Computed values

compound  space group  method  remark  κel at 300 K from the Wiedemann–Franz relation [W/m-K]  B/G ratio  longitudinal acoustic velocity [km s⁻¹]  shear sound velocity [km s⁻¹]  mean sound velocity vm [km s⁻¹]  θD [K]  minimum lattice thermal conductivity κ_min [W/m-K]
ZrHfCTe  P63mc  r²SCAN  metallic, and in good metals electrons carry most of the heat  43  1.45  5.43  3.25  3.60  409  0.97
Ni2YSi2  I4/mmm  r²SCAN  metallic, and in good metals electrons carry most of the heat  44  1.87  6.52  3.65  4.06  492  1.3
Al6PtBa  P4/mmm  r²SCAN  metallic, and in good metals electrons carry most of the heat  52  1.59  5.43  3.17  3.52  382  0.87
CaHg2  P6/mmm  r²SCAN  metallic, and in good metals electrons carry most of the heat  30  2.26  2.74  1.45  1.62  164  0.37